Computed values

surface reaction cyclo[CH(O)CHCH2CH2CHCH](ads) → cyclo[CH(O)CHCHCH2CHCH](ads) + H(ads) on Ir(100) by r2SCAN+rVV10//rev-vdW-DF2 (remark: not checked against measurements) → reaction energy for separately adsorbed reactants and products -0.68 eV
the reaction CH3OH* → CH3* + OH* on Ru(0001) precovered with 5.9 CH3 per nm², 1.02 nm² cell by RPBE//rev-vdW-DF2 (remark: not checked against measurements) → reaction energy for separately adsorbed reactants and products -0.52 eV